Calculated properties

- MoSc15Bi16O48 (R3): r2SCAN ρ 7.36 g/cc, energy relative to competing phases 54 meV/atom, cohesive energy of the solid 5.46 eV atom⁻¹
- Ga7Te10 (R32): r2SCAN+rVV10 ρ 5.48 g/cc, energy relative to competing phases -2 meV/atom, cohesive energy of the solid 3.11 eV atom⁻¹